Simulation summary

## AgLi4NI2 in Immm
DFT-PBEsol results
formation energy: -0.78 eV/atom